DFT results

Task: estimate the PET-OMat-S (machine-learned potential) result for In5N2Sb3 [R3m].
Answer: formation energy 0.27 eV/atom

Task: estimate the GGA-PBEsol result for LaBiGa₂O₆ [I4̄2m].
Answer: V/N 11.6 Å^3/atom

Q: What does LDA give for a sheet of NbMoS₄?
A: The DOS near EF (about ±0.2 eV) is 0.493 states/eV per atom.

Q: What does PBE+D3(BJ) give for In4Se3S [P3m1]?
A: The average electron effective mass is 0.09 mₑ.

Task: estimate the GGA-PBE result for MnFeNi2 [Pmmm].
Answer: DOS near EF (about ±0.4 eV) 0.934 states/eV per atom and largest local magnetic moment (spin contribution) 2.784 μB

Task: estimate the PET-MAD-S 1.6+D3(BJ) (machine-learned potential) result for MgZn₄SSe₄ [Imm2].
Answer: lowest optical phonon frequency at Γ (imaginary shown as negative) 50.81 cm⁻¹

Task: estimate the HSEsol result for zinc metasilicate [C2/m].
Answer: computed bandgap 4.47 eV

Task: estimate the PBE+D3(BJ) result for Ta₄MoS₈ [P3̄m1].
Answer: DOS near EF (about ±0.4 eV) 0.486 states/eV per atom